First-principles data

We ran DFT (r2SCAN) on Mo<sub>3</sub>GeSi<sub>2</sub> [P4/mmm, no. 123] and found that its formation energy per atom is 0.04 eV per atom.

We ran hybrid DFT (HSE06) on chalcopyrite-type zinc silicon phosphide and found that its computed band-gap energy is 2.02 eV. Measurements on ZnSiP2 (I-42d) find a band gap of 2.13 eV (chalcopyrite, 300 K, pseudodirect, undoped).

We ran SevenNet-l3i5 (machine-learned potential) on NbHf<sub>3</sub>Ta<sub>4</sub>C<sub>4</sub> [P1, no. 1] and found that its modulus of rigidity (Hill average) is 81.58 GPa, its Young's modulus E in the Hill approximation is 215.9 GPa, its highest Γ-point phonon frequency of the simulation cell is 673.1 cm-1, its formation energy referenced to the C2/m phases of TaNbC and TaHfC is -0.983 meV atom⁻¹, its Poisson's ratio (Voigt–Reuss–Hill average) is 0.323 and its v<sub>L</sub> (polycrystal) is 4.902 km s⁻¹.

When lithium thiophosphate [I-42m, no. 121] is calculated with MS0, the computed minimum direct band gap is 3.750 eV.

We ran MACE-MPA-0 (machine-learned potential) on Sn<sub>2</sub>Cu [Fm-3m, no. 225] and found that its average volume per atom is 23.4 A^3/atom.

We ran hybrid DFT (HSE06) on AgCdIrH6 [F-43m] and found that its crystallographic density D<sub>x</sub> is 8.306 g/cm3, its average distance from each atom to its closest neighbor is 1.838 Å, its lattice constant a is 6.943 Å and its ⟨d⟩ from the Ag site to its 12 NNs is 2.456 Å.

We ran DFT-PBEsol on ScLiC [F-43m, no. 216] ([111] axis strained by +2%, remaining dimensions unchanged) (remark: doubtful) and found that its mean clamped-ion dielectric constant is 11.47 and its directionally averaged long-wavelength refractive index is 3.387.

When GaRhV<sub>2</sub> [P4/mmm, no. 123] is calculated with DFT-PBEsol (remark: without LO-TO splitting), the highest-frequency Γ mode without LO–TO splitting is 285 cm-1.